PET-MAD-S 1.6 (machine-learned potential) gives Sr4HfPbO8 (P2/m) (+2.25% shear strain between [001] and [010]) an energy relative to the unstrained cell of 1.526 meV/atom and a shear stress of 1.422 GPa.

DFT-r2SCAN predicts that rhombohedral SnSi8C (R3m, No. 160) has a formation energy of 0.30 eV per atom.

DFT-r2SCAN predicts that Ca2HfZrSb4 (P2/m) has a volume of 28.1 Å³ per atom.

r²SCAN+SOC gives monoclinic Ge3Si3C2 (Cm, No. 8) a formation energy of 0.25 eV per atom.

EAM (force field) gives orthorhombic Ni5Al3 (Cmmm, No. 65) (+3% biaxial strain in the (010) plane) a volume of 11.5 Å³ per atom.

HSE06+D3(BJ) gives trigonal AlAsSiS (P3m1, No. 156) (on the lattice of AlPSiS) a calculated band gap of 1.20 eV.

r²SCAN+rVV10 gives Pb6HgS6Se (R3m) a volume of 32.9 Å³ per atom.

DFT-HSE06 predicts that hexagonal Ta2RuAl3 (P6_3/mmc, No. 194) has a calculated band gap of 0.00 eV.